Compound, Case, Functional, Remark, Nearest-neighbour Si_ads–Ru_surf distance [Å], Nearest-neighbour H_ads–Ru_surf distance [Å], "r_max(Si–H), adsorbate-internal bonds [Å]"
SiH4 adsorbed on Ru/Si-terminated CsCl-type RuSi(110) precovered with 7.2 Cl per nm², 0.97 nm² cell, rev-vdW-DF2, "the surface itself rearranges; the layer rearranges into a higher form than its reference, and a lower one may exist", 2.51, 1.69, 1.76